Computed values

Calculations on the band of the antisymmetric N-H stretch of weakly hydrogen-bonded NH2 bonded to Hf and Si (one mode per cell) at the reacting site after the step N-H* + HfCl4 → N-HfCl3* + HCl on (101)-oriented alpha-cristobalite SiO₂ with 4.9 surface NH₂ sites per nm² (1.6 nm² surface cell) with DFT (PBEsol) (remark: not checked against measurements; one of several forms of this termination; the product may have lower forms) yield a surface-normal component of the infrared intensity per cell of 8.5 km/mol.